Computed values

triclinic C32H28Cl4CuN6O2 [P-1]; r²SCAN+rVV10; magnitude of e²qQ/h at the O site: 10.7 MHz; frequency of the uppermost O NQR line: 2.94 MHz
rhombohedral Sr3Th3UN8 [R-3m]; r²SCAN; magnitude of e²qQ/h at the Th site: 3946 MHz; frequency of the uppermost Th NQR line: 1137 MHz; electric field gradient Vzz at U: 52.6 ×10²¹ V/m²; quadrupole asymmetry parameter for uranium: 0.00
tetragonal YNbAsO [P4/nmm]; r²SCAN; magnitude of e²qQ/h at the O site: 0.665 MHz; frequency of the uppermost O NQR line: 0.200 MHz
tetragonal Sr2Sb2Te [I4/mmm]; r²SCAN+rVV10; magnitude of e²qQ/h at the Sb site: 623 MHz; frequency of the uppermost Sb NQR line: 187 MHz; electric field gradient Vzz at Te: 0.19 ×10²¹ V/m²; quadrupole asymmetry parameter for tellurium: 0.00
Li4Be3(PO4)3Cl sodalite; r²SCAN; magnitude of e²qQ/h at the Be site: 0.088 MHz; frequency of the uppermost Be NQR line: 0.044 MHz; electric field gradient Vzz at P: -0.177 ×10²¹ V/m²; quadrupole asymmetry parameter for phosphorus: 0.00; electric field gradient Vzz at O: 9.26 ×10²¹ V/m²; quadrupole asymmetry parameter for oxygen: 0.34
orthorhombic CsLuMnS3 [Cmcm]; r²SCAN+rVV10; magnitude of e²qQ/h at the Lu site: 785 MHz; frequency of the uppermost Lu NQR line: 163 MHz; electric field gradient Vzz at Mn: -3.95 ×10²¹ V/m²; quadrupole asymmetry parameter for manganese: 0.33; magnitude of e²qQ/h at the Mn site: 31.5 MHz; frequency of the uppermost Mn NQR line: 9.27 MHz
monoclinic NaBaScSi2O7 [P21/m]; r²SCAN; magnitude of e²qQ/h at the Ba site: 32.7 MHz; frequency of the uppermost Ba NQR line: 18.3 MHz; electric field gradient Vzz at Sc: 0.76 ×10²¹ V/m²; quadrupole asymmetry parameter for scandium: 0.85; magnitude of e²qQ/h at the Sc site: 4.02 MHz; frequency of the uppermost Sc NQR line: 0.794 MHz
SrPdSn2 [Cmcm]; r²SCAN; magnitude of e²qQ/h at the Pd site: 49.1 MHz; frequency of the uppermost Pd NQR line: 14.3 MHz; electric field gradient Vzz at Sn: 11.4 ×10²¹ V/m²; quadrupole asymmetry parameter for tin: 0.37
orthorhombic BaAg3Ga [Imma]; r²SCAN; magnitude of e²qQ/h at the Ga site: 17.5 MHz; frequency of the uppermost Ga NQR line: 8.88 MHz
rhombohedral NiPd2Pt2 [R-3m]; r²SCAN; magnitude of e²qQ/h at the Pd site: 38.9 MHz; frequency of the uppermost Pd NQR line: 11.7 MHz
orthorhombic TaNi2Pt [Cmcm]; r²SCAN; magnitude of e²qQ/h at the Ni site: 14.7 MHz; frequency of the uppermost Ni NQR line: 8.01 MHz
monoclinic MgPd5As2 [C2/m]; r²SCAN; magnitude of e²qQ/h at the As site: 16.3 MHz; frequency of the uppermost As NQR line: 8.37 MHz
La2Ru2Ge [C2/c]; r²SCAN; magnitude of e²qQ/h at the Ru site: 97.9 MHz; frequency of the uppermost Ru NQR line: 26.3 MHz; electric field gradient Vzz at Ge: -7.38 ×10²¹ V/m²; quadrupole asymmetry parameter for germanium: 0.09; magnitude of e²qQ/h at the Ge site: 35.0 MHz; frequency of the uppermost Ge NQR line: 5.82 MHz
orthorhombic Pd8CuGa2 [Immm]; r²SCAN; magnitude of e²qQ/h at the Ga site: 4.78 MHz; frequency of the uppermost Ga NQR line: 2.61 MHz
monoclinic C9H8ClCoN3O3 [Cc]; r²SCAN+rVV10; magnitude of e²qQ/h at the Cl site: 9.44 MHz; frequency of the uppermost Cl NQR line: 5.43 MHz
rhombohedral Rb2K2CdSb2 [R-3m]; r²SCAN+rVV10; magnitude of e²qQ/h at the K site: 3.94 MHz; frequency of the uppermost K NQR line: 1.97 MHz; electric field gradient Vzz at Cd: -27.8 ×10²¹ V/m²; quadrupole asymmetry parameter for cadmium: 0.00; electric field gradient Vzz at Sb: 16.6 ×10²¹ V/m²; quadrupole asymmetry parameter for antimony: 0.00